Computed values

* ordered TiGe$_{1.5}$Si$_{0.5}$ [No. 51], zinc dissolved at low concentration: PBEsol heat of solution of Zn on Si's site -0.35 eV, heat of solution of Zn on Si's site at saturation -0.35 eV, change of volume by one atom of Zn on Si's site -0.3 Å³